r2SCAN+U gives Na2CeCrF8 [P-1] an energy above the convex hull of 110 meV atom⁻¹ and a crystal density of 3.93 g/cm³.
r²SCAN gives BaZnIn2Sn [Imm2] an electric field gradient Vzz at Ba of 2.45 ×10²¹ V/m², a (Vxx − Vyy)/Vzz at the Ba site of 0.09, an abs(CQ) for Ba of 14.0 MHz, a highest Ba NQR frequency of 7.01 MHz, an electric field gradient Vzz at Zn of -1.49 ×10²¹ V/m² and a (Vxx − Vyy)/Vzz at the Zn site of 0.42.
r2SCAN shifted to the HSE06 gap+SOC predicts that Cs2Au2Hg [C2/c] has a 589 nm refractive index along an indicatrix axis inclined at 31° to a of 2.45, a b-axis refractive index at 589 nm of 2.19 and a principal refractive index at 589 nm (axis inclined 12° to c) of 2.99.
r²SCAN gives Mg6SeS5 [C2/m] a G of 55.1 GPa, a modulus of elasticity of 134 GPa, a transverse contraction ratio of 0.21, a crystal density of 2.95 g/cm³, a bulk modulus B of 77.0 GPa and a universal elastic anisotropy index of 0.02.
r2SCAN+rVV10 gives La4IrPdTe2 [P2/m] a mean atoms-in-molecules (AIM) charge on La of 1.51 e, a mean atoms-in-molecules (AIM) charge on Ir of -1.96 e, a mean atoms-in-molecules (AIM) charge on Pd of -1.54 e and a mean atoms-in-molecules (AIM) charge on Te of -1.28 e.
r²SCAN predicts that Sr2Pd6As3 [P-62m] has a Pd 4d orbital occupancy per atom of 9.4, an occupied Pd 4d band center relative to the Fermi level of -2.98 eV, an As 4s orbital occupancy per atom of 1.7, an occupied As 4s band center relative to the Fermi level of -11.65 eV, an As 4p orbital occupancy per atom of 3.8 and an occupied As 4p band center relative to the Fermi level of -3.79 eV.
r²SCAN gives Pt5AlGe [P4/mmm] an enthalpy of formation of -0.60 eV atom⁻¹.
r²SCAN predicts that Mg3GeN [Pm-3m] has a mean atoms-in-molecules (AIM) basin volume for Mg of 5.7 Å^3, a mean atoms-in-molecules (AIM) basin volume for Ge of 39.3 Å^3 and a mean atoms-in-molecules (AIM) basin volume for N of 19.8 Å^3.